Simulation summary

* BaIr2P2 (I4/mmm): HSE06 density of states within about 0.2 eV of the Fermi level 0.420 states/eV per atom
* Li2RaGeSe4 (I-42m), ε_biax = +1.6% in the (001) plane: LDA+SOC computed smallest direct gap 1.380 eV
* AgO2F6 (P-1), P = 1 GPa: r2SCAN+rVV10 net magnetic moment 0.1 μB/atom
* CuAl2-type Ta2Ni: PBEsol density of states within about 0.2 eV of the Fermi level 0.991 states/eV per atom, shear modulus (Hill average) 87.47 GPa, Young's modulus (Hill average) 233.3 GPa, elastic constant C11 345.5 GPa, elastic constant C12 205.9 GPa, elastic constant C13 151.0 GPa